When a bilayer of GaSe-type GaInS2 (S-In-Ga-S from the bottom) on SnSe2 midway between AbC AbbA and AbC BccB stacking (sites lettered from the bottom, anions in capitals, strained to a common lattice) is calculated with LDA (remark: not checked against measurements), the energy relative to AbC AbbA stacking is 19.76 meV per unit cell, the van der Waals gap (distance between facing atomic planes) is 3.015 Å and the electrostatic potential of the top vacuum region relative to the bottom one is 305.9 mV.
We ran GGA-PBEsol on CdTe [F-43m] (in biaxial tension in (111), equal strains in the plane, free along its normal) and found that its average biaxial true stress at 0.8% equibiaxial strain is 0.57 GPa, its average biaxial true stress at 2% equibiaxial strain is 1.39 GPa, its average biaxial true stress at 4% equibiaxial strain is 2.64 GPa, its average biaxial true stress at 6% equibiaxial strain is 3.74 GPa, its average biaxial true stress at 8% equibiaxial strain is 4.66 GPa and its average biaxial true stress at 10% equibiaxial strain is 5.39 GPa.
We ran LAK on r²SCAN geometries on a Zn atom (with a share of the trapped electrons; neighbours O at 2.02, 2.03 and 2.11 Å; nearest metal Zn at 2.51 Å; 1.54 Å from the defect) at an O vacancy (charge 0; the missing O was bonded to 1 Ga and 3 Zn; nearest metals Zn at 1.5 Å, Zn at 1.6 Å, Zn at 1.6 Å, Ga at 2.6 Å and Zn at 3.2 Å) in amorphous gallium zinc oxide with an atomic Ga:Zn ratio of 1:5 (remark: such values missed their lab check; a learned potential made the glass) and found that its nuclear quadrupole coupling constant C_Q of ⁶⁷Zn is -10.9 MHz and its EFG tensor asymmetry is 0.62.
We ran HSE06 on r²SCAN geometries on a Zn atom (bonded to 4 O; to 5 O without the defect; 2.92 Å from the defect) at an O vacancy (charge +2; the missing O was bonded to 2 In and 1 Ga; nearest metals Ga at 2.1 Å, In at 2.4 Å, In at 2.4 Å, Zn at 2.9 Å and In at 3.5 Å) in a-InGaZnO (In:Ga:Zn = 10:1:1) (remark: such values missed their lab check; a learned potential made the glass) and found that its nuclear quadrupole coupling constant C_Q of ⁶⁷Zn is 17.5 MHz.